Relaxed structures from a DFT study of SiBrI3 adsorbed on Si-terminated ZrSi2(021) (axes c < a < b)

They can include metastable forms and reference structures, such as a clean host or a free molecule. Learned potentials proposed many of the starting structures, and made any amorphous part.

A slab (BrI3Si37Zr18), relaxed in rev-vdW-DF2 with the first 30 atoms held:
59
Lattice="9.9472 0 0 -3.7619 9.2084 0 0 0 27.5" pbc="T T F"
Si 2.498 0.55 6
Si 4.559 3.619 6
Si 6.621 6.689 6
Si 7.399 1.712 6.352
Si -0.487 4.781 6.352
Si 1.575 7.851 6.352
Zr 9.669 0.187 7.045
Zr 1.783 3.256 7.045
Zr 3.845 6.326 7.045
Zr 4.782 1.242 7.301
Zr 6.844 4.311 7.301
Zr -1.041 7.381 7.301
Si -0.833 2.787 7.993
Si 1.229 5.856 7.993
Si 3.291 8.926 7.993
Si 2.007 0.879 8.345
Si 4.068 3.949 8.345
Si 6.13 7.018 8.345
Si 5.917 2.707 9.291
Si -1.969 5.777 9.291
Si 0.093 8.846 9.291
Si 8.756 0.8 9.642
Si 0.871 3.869 9.642
Si 2.932 6.939 9.642
Zr 3.141 2.345 10.335
Zr 5.202 5.414 10.335
Zr -2.683 8.484 10.335
Zr 6.14 0.33 10.591
Zr 8.202 3.4 10.591
Zr 0.316 6.469 10.591
Si 0.527 1.873 11.296
Si 2.574 4.954 11.269
Si 4.638 8.03 11.315
Si -2.468 6.124 11.643
Si 5.398 3.026 11.663
Si -0.4 9.192 11.682
Si 7.237 1.798 12.585
Si -0.66 4.901 12.582
Si 1.438 7.961 12.576
Si 4.225 6.01 12.902
Si 2.297 3 13.018
Si -3.61 9.073 13.006
Zr 6.599 4.473 13.599
Zr 4.554 1.408 13.74
Zr -1.294 7.534 13.659
Zr 1.645 5.576 13.847
Zr -0.397 2.509 13.88
Zr 3.692 8.616 13.994
Si 1.808 1.01 14.429
Si 5.937 7.063 14.439
Si 3.929 4.212 14.543
Si 7.041 2.04 14.9
Si -0.895 5.019 14.915
Si 1.137 7.991 14.972
I -2.352 7.995 16.524
I 4.171 1.944 16.905
I 3.846 8.632 17.192
Si 1.269 8.715 17.207
Br 0.621 7.92 19.221

A slab (BrI3Si37Zr18), relaxed in rev-vdW-DF2 with the first 30 atoms held:
59
Lattice="9.9472 0 0 -3.7619 9.2084 0 0 0 27.5" pbc="T T F"
Si 2.498 0.55 6
Si 4.559 3.619 6
Si 6.621 6.689 6
Si 7.399 1.712 6.352
Si -0.487 4.781 6.352
Si 1.575 7.851 6.352
Zr 9.669 0.187 7.045
Zr 1.783 3.256 7.045
Zr 3.845 6.326 7.045
Zr 4.782 1.242 7.301
Zr 6.844 4.311 7.301
Zr -1.041 7.381 7.301
Si -0.833 2.787 7.993
Si 1.229 5.856 7.993
Si 3.291 8.926 7.993
Si 2.007 0.879 8.345
Si 4.068 3.949 8.345
Si 6.13 7.018 8.345
Si 5.917 2.707 9.291
Si -1.969 5.777 9.291
Si 0.093 8.846 9.291
Si 8.756 0.8 9.642
Si 0.871 3.869 9.642
Si 2.932 6.939 9.642
Zr 3.141 2.345 10.335
Zr 5.202 5.414 10.335
Zr -2.683 8.484 10.335
Zr 6.14 0.33 10.591
Zr 8.202 3.4 10.591
Zr 0.316 6.469 10.591
Si 0.512 1.881 11.296
Si 2.576 4.954 11.296
Si 4.633 8.024 11.263
Si -2.468 6.112 11.647
Si 5.401 3.05 11.664
Si -0.419 9.194 11.664
Si 7.238 1.833 12.605
Si -0.628 4.876 12.587
Si 1.402 7.953 12.605
Si 2.245 2.946 13.048
Si 4.315 6.066 12.97
Si -3.622 9.059 12.97
Zr 6.628 4.472 13.635
Zr -1.271 7.52 13.635
Zr 4.561 1.39 13.653
Zr 3.716 8.64 13.852
Zr -0.387 2.484 13.953
Zr 1.678 5.558 13.954
Si 1.829 0.902 14.389
Si 3.98 4.105 14.389
Si 5.924 7.157 14.539
Si 6.974 1.976 14.947
Si -0.902 5.061 14.907
Si 1.17 8.144 14.947
I 4.073 1.716 16.787
I -0.331 2.127 17.074
I 2.03 5.64 17.075
Si 1.981 3.123 17.763
Br 2.095 3.046 20.014

A slab (BrI3Si37Zr18), relaxed in rev-vdW-DF2 with the first 30 atoms held:
59
Lattice="9.9472 0 0 -3.7619 9.2084 0 0 0 27.5" pbc="T T F"
Si 2.498 0.55 6
Si 4.559 3.619 6
Si 6.621 6.689 6
Si 7.399 1.712 6.352
Si -0.487 4.781 6.352
Si 1.575 7.851 6.352
Zr 9.669 0.187 7.045
Zr 1.783 3.256 7.045
Zr 3.845 6.326 7.045
Zr 4.782 1.242 7.301
Zr 6.844 4.311 7.301
Zr -1.041 7.381 7.301
Si -0.833 2.787 7.993
Si 1.229 5.856 7.993
Si 3.291 8.926 7.993
Si 2.007 0.879 8.345
Si 4.068 3.949 8.345
Si 6.13 7.018 8.345
Si 5.917 2.707 9.291
Si -1.969 5.777 9.291
Si 0.093 8.846 9.291
Si 8.756 0.8 9.642
Si 0.871 3.869 9.642
Si 2.932 6.939 9.642
Zr 3.141 2.345 10.335
Zr 5.202 5.414 10.335
Zr -2.683 8.484 10.335
Zr 6.14 0.33 10.591
Zr 8.202 3.4 10.591
Zr 0.316 6.469 10.591
Si 0.502 1.867 11.252
Si 2.557 4.956 11.252
Si 4.662 8.039 11.284
Si 5.437 3.045 11.636
Si -2.458 6.117 11.666
Si -0.43 9.169 11.663
Si 7.249 1.809 12.553
Si -0.628 4.912 12.625
Si 1.393 7.937 12.63
Si 2.208 2.964 12.907
Si 4.223 6.022 12.928
Si -3.542 9.107 12.994
Zr 4.532 1.401 13.586
Zr 6.59 4.482 13.664
Zr -1.333 7.558 13.738
Zr -0.399 2.476 13.806
Zr 3.735 8.652 13.823
Zr 1.688 5.548 13.875
Si 3.98 3.96 14.286
Si 5.929 7.147 14.418
Si 1.875 1.13 14.52
Si 7.006 1.97 14.896
Si -0.996 4.808 15.041
Si 1.27 8.303 15.001
Si 0.125 6.578 15.943
I 2.921 4.663 16.484
I -2.78 8.236 16.543
I 6.664 4.387 16.837
Br 0.277 6.56 18.184

A slab (BrI3Si37Zr18), relaxed in rev-vdW-DF2 with the first 30 atoms held:
59
Lattice="9.9472 0 0 -3.7619 9.2084 0 0 0 27.5" pbc="T T F"
Si 2.498 0.55 6
Si 4.559 3.619 6
Si 6.621 6.689 6
Si 7.399 1.712 6.352
Si -0.487 4.781 6.352
Si 1.575 7.851 6.352
Zr 9.669 0.187 7.045
Zr 1.783 3.256 7.045
Zr 3.845 6.326 7.045
Zr 4.782 1.242 7.301
Zr 6.844 4.311 7.301
Zr -1.041 7.381 7.301
Si -0.833 2.787 7.993
Si 1.229 5.856 7.993
Si 3.291 8.926 7.993
Si 2.007 0.879 8.345
Si 4.068 3.949 8.345
Si 6.13 7.018 8.345
Si 5.917 2.707 9.291
Si -1.969 5.777 9.291
Si 0.093 8.846 9.291
Si 8.756 0.8 9.642
Si 0.871 3.869 9.642
Si 2.932 6.939 9.642
Zr 3.141 2.345 10.335
Zr 5.202 5.414 10.335
Zr -2.683 8.484 10.335
Zr 6.14 0.33 10.591
Zr 8.202 3.4 10.591
Zr 0.316 6.469 10.591
Si 0.512 1.883 11.271
Si 2.57 4.95 11.29
Si 4.637 8.026 11.29
Si 5.401 3.046 11.657
Si -2.477 6.126 11.657
Si -0.412 9.185 11.653
Si 7.232 1.808 12.602
Si -0.639 4.899 12.602
Si 1.424 7.952 12.589
Si 2.232 2.927 13.001
Si 4.3 6.02 12.996
Si -3.566 9.104 13.001
Zr 4.561 1.389 13.641
Zr 6.62 4.462 13.613
Zr -1.261 7.53 13.641
Zr -0.401 2.496 13.858
Zr 1.678 5.564 13.938
Zr 3.731 8.62 13.938
Si 3.927 4.028 14.407
Si 6.004 7.119 14.407
Si 1.805 1.014 14.551
Si 6.999 2.012 14.938
Si -0.916 5.038 14.938
Si 1.148 8.138 14.909
I 1.716 5.262 17.104
I 4.025 8.7 17.104
Br 5.609 5.141 17.649
Si 3.784 6.367 18.082
I 3.469 6.578 20.512

A slab (BrI3Si37Zr18), relaxed in rev-vdW-DF2 with the first 30 atoms held:
59
Lattice="9.9472 0 0 -3.7619 9.2084 0 0 0 27.5" pbc="T T F"
Si 2.498 0.55 6
Si 4.559 3.619 6
Si 6.621 6.689 6
Si 7.399 1.712 6.352
Si -0.487 4.781 6.352
Si 1.575 7.851 6.352
Zr 9.669 0.187 7.045
Zr 1.783 3.256 7.045
Zr 3.845 6.326 7.045
Zr 4.782 1.242 7.301
Zr 6.844 4.311 7.301
Zr -1.041 7.381 7.301
Si -0.833 2.787 7.993
Si 1.229 5.856 7.993
Si 3.291 8.926 7.993
Si 2.007 0.879 8.345
Si 4.068 3.949 8.345
Si 6.13 7.018 8.345
Si 5.917 2.707 9.291
Si -1.969 5.777 9.291
Si 0.093 8.846 9.291
Si 8.756 0.8 9.642
Si 0.871 3.869 9.642
Si 2.932 6.939 9.642
Zr 3.141 2.345 10.335
Zr 5.202 5.414 10.335
Zr -2.683 8.484 10.335
Zr 6.14 0.33 10.591
Zr 8.202 3.4 10.591
Zr 0.316 6.469 10.591
Si 0.502 1.866 11.254
Si 2.557 4.956 11.252
Si 4.663 8.039 11.284
Si 5.437 3.045 11.636
Si -2.459 6.117 11.666
Si -0.431 9.169 11.662
Si 7.248 1.81 12.553
Si -0.629 4.913 12.626
Si 1.393 7.938 12.63
Si 2.207 2.967 12.906
Si 4.223 6.024 12.929
Si -3.543 9.108 12.994
Zr 4.532 1.402 13.586
Zr 6.587 4.484 13.664
Zr -1.333 7.558 13.737
Zr -0.4 2.478 13.808
Zr 3.734 8.653 13.823
Zr 1.688 5.549 13.876
Si 3.978 3.96 14.286
Si 5.927 7.15 14.419
Si 1.874 1.129 14.519
Si 7.004 1.97 14.895
Si -1.002 4.811 15.045
Si 1.269 8.305 15.002
Si 0.129 6.576 15.945
I 2.918 4.656 16.484
I -2.766 8.252 16.54
I 6.669 4.414 16.838
Br 0.282 6.56 18.185

A slab (BrI3Si37Zr18), relaxed in rev-vdW-DF2 with the first 30 atoms held:
59
Lattice="9.9472 0 0 -3.7619 9.2084 0 0 0 27.5" pbc="T T F"
Si 2.498 0.55 6
Si 4.559 3.619 6
Si 6.621 6.689 6
Si 7.399 1.712 6.352
Si -0.487 4.781 6.352
Si 1.575 7.851 6.352
Zr 9.669 0.187 7.045
Zr 1.783 3.256 7.045
Zr 3.845 6.326 7.045
Zr 4.782 1.242 7.301
Zr 6.844 4.311 7.301
Zr -1.041 7.381 7.301
Si -0.833 2.787 7.993
Si 1.229 5.856 7.993
Si 3.291 8.926 7.993
Si 2.007 0.879 8.345
Si 4.068 3.949 8.345
Si 6.13 7.018 8.345
Si 5.917 2.707 9.291
Si -1.969 5.777 9.291
Si 0.093 8.846 9.291
Si 8.756 0.8 9.642
Si 0.871 3.869 9.642
Si 2.932 6.939 9.642
Zr 3.141 2.345 10.335
Zr 5.202 5.414 10.335
Zr -2.683 8.484 10.335
Zr 6.14 0.33 10.591
Zr 8.202 3.4 10.591
Zr 0.316 6.469 10.591
Si 0.512 1.88 11.265
Si 2.579 4.957 11.267
Si 4.64 8.02 11.325
Si 5.412 3.059 11.659
Si -2.485 6.123 11.674
Si -0.424 9.18 11.659
Si 7.23 1.819 12.584
Si -0.66 4.897 12.571
Si 1.414 7.963 12.579
Si 2.215 2.968 12.897
Si 4.295 5.982 13.063
Si -3.544 9.107 13.058
Zr 4.546 1.399 13.623
Zr 6.627 4.447 13.704
Zr -1.247 7.525 13.699
Zr -0.403 2.498 13.861
Zr 1.653 5.566 13.868
Zr 3.723 8.631 13.949
Si 1.888 1.143 14.511
Si 3.792 3.972 14.509
Si 6.004 7.118 14.453
Si 7.02 1.958 14.909
Si -0.827 4.997 14.909
Si 1.191 8.108 14.898
Br -1.47 7.935 16.591
I 6.184 4.481 16.801
Si 6.174 7.125 16.92
I 3.86 8.384 17.015
I 6.46 7.218 19.46
